{"compound": "rhombohedral molybdenum telluride Mo3Te5", "space_group": "R-3m, No. 166", "method": "r2SCAN+rVV10", "remark": "the magnetic order is undecided", "net magnetization [μB/atom]": 0.0}
{"compound": "monoclinic CaB2H8", "space_group": "C2, No. 5", "method": "r²SCAN", "net magnetization [μB/atom]": 0.0}
{"compound": "orthorhombic intermetallic LiCdBi", "space_group": "Pnma, No. 62", "method": "r2SCAN+D4", "net magnetization [μB/atom]": 0.0}
{"compound": "rhombohedral Ba7B38O6", "space_group": "R-3, No. 148", "method": "r²SCAN", "net magnetization [μB/atom]": 0.0}
{"compound": "monoclinic W2SiO6", "space_group": "C2/m, No. 12", "method": "r²SCAN", "net magnetization [μB/atom]": 0.0}
{"compound": "B1 aluminum nitride", "method": "r²SCAN", "net magnetization [μB/atom]": 0.0}
{"compound": "monoclinic lanthanum yttrium rhodium oxide La2YRhO6", "space_group": "P21/m, No. 11", "method": "r²SCAN", "net magnetization [μB/atom]": 0.0}
{"compound": "tetragonal barium titanium antimonide BaTi2Sb2", "space_group": "I4/mmm, No. 139", "method": "r²SCAN", "net magnetization [μB/atom]": 0.0}
{"compound": "monoclinic CoMnBO5", "space_group": "P21/c, No. 14", "method": "r2SCAN+U", "net magnetization [μB/atom]": 0.0}
{"compound": "tetragonal CsKAg4Te2Se", "space_group": "P4/nmm, No. 129", "method": "r2SCAN+rVV10", "net magnetization [μB/atom]": 0.0}
{"compound": "tetragonal copper palladium oxide Cu4PdO5", "space_group": "P42/m, No. 84", "method": "HSE", "net magnetization [μB/atom]": 0.0}
{"compound": "trigonal zinc gallium arsenide ZnGa2As2", "space_group": "P3, No. 143", "method": "r2SCAN+rVV10", "net magnetization [μB/atom]": 0.0}